DFT results

According to DFT-r2SCAN, a Si dangling bond (backed by three N) near the interface of SiO2 on Si3N4 (model 2) (5.4 Å into the amorphous Si3N4 from interface 1, Fermi level at the VBM of amorphous Si3N4, against H2 molecules) (remark: one site in one model; the defect moves or rebonds away from this site; not checked against measurements) has a formation energy from the H-passivated site (charge -1) of 2.01 eV. According to DFT-r2SCAN, a dangling bond on an O atom bonded to one Si, near the interface between SiO₂ and Si(111), model 2 (0.7 Å into the amorphous SiO2 from interface 2, Fermi level at the VBM of Si, against H2 molecules) (remark: one site in one model; not checked against measurements) has a formation energy from the H-passivated site (charge 0) of 2.01 eV and a formation energy from the H-passivated site (charge -1) of 2.17 eV. According to DFT-r2SCAN, a near-interface Ga dangling bond with three As back-bonds at Al₂O₃/In₀.₅Ga₀.₅As(110) (0.8 Å into the In0.5Ga0.5As from interface 2, the lower (110) face of In0.5Ga0.5As against Al2O3, Fermi level at the VBM of In0.5Ga0.5As, against H2 molecules) (remark: one site in one model; not checked against measurements) has a formation energy from the H-passivated site (charge +1) of -0.16 eV, a formation energy from the H-passivated site (charge 0) of 0.75 eV and a formation energy from the H-passivated site (charge -1) of 1.74 eV. According to HSE06+D3(BJ), an Al2=O• dangling bond near the a-Al₂O₃/1L WSe₂ interface (1.3 Å into the amorphous Al2O3 from interface 1, Fermi level at the VBM of monolayer WSe2, against H2 molecules) (remark: one site in one model; not checked against measurements) has a formation energy from the H-passivated site (charge -1) of 1.88 eV. At the DFT-HSE06 level, a C dangling bond (backed by three Si) near the interface of nitrided SiO2 on 4H-SiC(11-20) (0.8 Å into the 4H-SiC from interface 1, Fermi level at the VBM of 4H-SiC, against H2 molecules) (remark: one site in one model; not checked against measurements) shows a formation energy from the H-passivated site (charge +1) of 2.63 eV, a formation energy from the H-passivated site (charge 0) of 2.23 eV and a formation energy from the H-passivated site (charge -1) of 3.85 eV. According to HISS, a Si dangling bond (backed by two Si and one Ge, a centre of the Pb family) near the interface of SiO₂ on Si₀.₇₅Ge₀.₂₅(001) pseudomorphic to Si (0.9 Å into the Si0.75Ge0.25 from interface 1, Fermi level at the VBM of Si0.75Ge0.25, against H2 molecules) (remark: one site in one model; not checked against measurements) has a formation energy from the H-passivated site (charge +1) of 1.39 eV, a formation energy from the H-passivated site (charge 0) of 1.24 eV and a formation energy from the H-passivated site (charge -1) of 2.13 eV. At the DFT-r2SCAN level, a •N≡Ga2Al center near the Si₃N₄ interface with polar Al₀.₂₅Ga₀.₇₅N surfaces (1.0 Å into the Al0.25Ga0.75N from interface 2, the N face, (000-1), of Al0.25Ga0.75N against Si3N4, Fermi level at the VBM of Al0.25Ga0.75N, against H2 molecules) (remark: one site in one model; a nearby site is lower; a lower state of another sort isn't counted; not checked against measurements) shows a formation energy from the H-passivated site (charge 0) of 1.77 eV. According to DFT-HSE06, a Si dangling bond (backed by two Si and one O) near the interface of HfSiO4 on Si(001) (0.6 Å into the Si from interface 2, the lower (001) face of Si against HfSiO4, Fermi level at the VBM of Si, against H2 molecules) (remark: one site in one model; a nearby site is lower; a lower state of another sort isn't counted; not checked against measurements) has a formation energy from the H-passivated site (charge -1) of 2.37 eV. According to DFT-r2SCAN, an N dangling bond (backed by three Ga) near the interface of SiO2 on the polar faces of Al0.25Ga0.75N (1.1 Å into the Al0.25Ga0.75N from interface 2, the N face, (000-1), of Al0.25Ga0.75N against SiO2, Fermi level at the VBM of Al0.25Ga0.75N, against H2 molecules) (remark: one site in one model; the defect moves or rebonds away from this site; not converged with the cell's size; not checked against measurements) has a formation energy from the H-passivated site (charge +1) of 2.86 eV. According to r2SCAN+rVV10, an O dangling bond (backed by one Hf) near the interface of amorphous HfO2 on monolayer WS2 (2.0 Å into the amorphous HfO2 from interface 1, Fermi level at the VBM of monolayer WS2, against H2 molecules) (remark: one site in one model; not checked against measurements) has a formation energy from the H-passivated site (charge +1) of 2.82 eV, a formation energy from the H-passivated site (charge 0) of 2.71 eV and a formation energy from the H-passivated site (charge -1) of 2.93 eV. According to HISS, an N DB with two Si back bonds near the Si₃N₄/(111) Si interface (0.8 Å into the amorphous Si3N4 from interface 1, Fermi level at the VBM of Si, against H2 molecules) (remark: one site in one model; a nearby site is lower; a lower state of another sort isn't counted; not checked against measurements) has a formation energy from the H-passivated site (charge +1) of 3.01 eV. At the DFT-r2SCAN level, a Si₂Ge≡Si• defect at the SiO₂/Si₀.₅Ge₀.₅(001) interface, Si₀.₅Ge₀.₅ pseudomorphic to Si (0.8 Å into the Si0.5Ge0.5 from interface 2, Fermi level at the VBM of Si0.5Ge0.5, against H2 molecules) (remark: one site in one model; not checked against measurements) shows a formation energy from the H-passivated site (charge 0) of 1.06 eV and a formation energy from the H-passivated site (charge -1) of 1.26 eV.